Simulation summary

monoclinic PdPt2Te4 (palladium platinum telluride) (C2/m) | r²SCAN | plasma energy: 3.31 eV | rms Fermi velocity ⟨v_F²⟩^(1/2): 5.33 ×10⁵ m/s | ρ0 × λ: 26.1 ×10⁻¹⁶ Ω m² | lowest plasma frequency ωp: 3.13 eV | largest intraband plasma frequency: 3.60 eV | ρ × λ (best axis): 22.5 ×10⁻¹⁶ Ω m²
tetragonal La2Ni3AuAs4 (lanthanum nickel gold arsenide) (P-4m2) | r²SCAN | unscreened free-electron (Drude) plasma energy: 3.28 eV | minimum Drude plasma frequency over polarization directions: 2.79 eV | lowest plasmon energy: 15.77 eV | solar absorptance at zero transmittance: 48 % | luminous transmittance of a 10 nm thick film: 30 % | spectral extent of optical hyperbolicity: 0.00 eV